crystal; case; theory; remark; ΔE_vac vs. the unmodified surface (referenced to the potential deep in the slab) [eV]
initially clean hexagonal La2O3(0001) slab in which 5.8 O nm⁻² have each been replaced by 2 Br; 1.20 nm² cell; r2SCAN+rVV10; a rebuilt layer, which a real surface needn't reach; 1.57